DFT results

hexagonal FeGe (space group P6/mmm) (-3.6% uniaxial strain along [1-100]) was studied in DFT (PBEsol), where its lowest zone-centre optic mode frequency (negative when imaginary) equals 127.6 cm-1.
BaCaLa₂Rh (space group P4/mmm, no. 123) was studied in PET-OMAD-S (machine-learned potential), where its lowest zone-centre optic mode frequency (negative when imaginary) equals 31.77 cm-1.
Within r2SCAN meta-GGA, Ca₂BiBr (space group R3̄m, no. 166) is found to have a lowest zone-centre optic mode frequency (negative when imaginary) of 40.11 cm-1.
ordered La₃As₁.₅P₀.₅ (space group Cm, no. 8) (+1.5% axial strain in the [100] direction) was studied in SevenNet-0 (machine-learned potential), where its lowest zone-centre optic mode frequency (negative when imaginary) equals 52.00 cm-1.
Ti3C2N (space group P-3m1) (+0.8% uniaxial strain along [1-100]) was studied in DFT (PBEsol), where its lowest zone-centre optic mode frequency (negative when imaginary) equals 189.9 cm-1.
Within PET-OMat-S (machine-learned potential), CaAgAl₆ (space group P4/mmm, no. 123) is found to have a lowest zone-centre optic mode frequency (negative when imaginary) of 71.80 cm-1.
Ba₄SbBiO (space group I4mm, no. 107) was studied in DFT (PBEsol), where its lowest zone-centre optic mode frequency (negative when imaginary) equals 45.37 cm-1, its lattice thermal conductivity at 300 K, averaged over x, y and z equals 1.100 W/(m K), its κ_L perpendicular to c at 300 K equals 1.257 W/(m K), its lattice thermal conductivity κ_L along c at 300 K equals 0.785 W/(m K) and its κ_l,avg (300 K, no isotope scattering) equals 1.102 W/(m K).
Zn₂TiSnO₆ (space group R3, no. 146) (keeping the Zn₂TiGeO₆ lattice) was studied in PBE0+SOC, where its lowest zone-centre optic mode frequency (negative when imaginary) equals 132.5 cm-1.
Ag8Al (space group I4/mmm) (-3% biaxial strain in the (110) plane) was studied in EAM (force field), where its lowest zone-centre optic mode frequency (negative when imaginary) equals 86.18 cm-1.
Within HSE06 hybrid DFT, CaZr2TeO8 (space group Cmmm) (-1.5% biaxial strain in the (001) plane) is found to have a lowest zone-centre optic mode frequency (negative when imaginary) of 90.82 cm-1.
Within r2SCAN meta-GGA, Al3GaC2O2 (space group Fmm2) (+1.6% uniaxial strain along [010]) is found to have a lowest zone-centre optic mode frequency (negative when imaginary) of 157.4 cm-1, a relative permittivity ε_r (electronic contribution, averaged over directions) of 5.266 and a directionally averaged long-wavelength refractive index of 2.295.
Within HSE06 hybrid DFT, K₂LiSb (space group F4̄3m, no. 216) is found to have a lowest zone-centre optic mode frequency (negative when imaginary) of 89.03 cm-1.